{"formula": "Co1 Fe14 Mn1", "sg": "#65", "case": "-1% uniaxial strain along [100]", "xc": "DFT-PBEsol", "lattice parameter a [angstrom]": 5.519, "lattice constant b [angstrom]": 7.914, "length of lattice vector c [angstrom]": 7.908, "crystal density [g cm⁻³]": 8.612, "⟨d_NN⟩ [angstrom]": 2.407, "minimum first-shell distance around Mn [angstrom]": 2.401}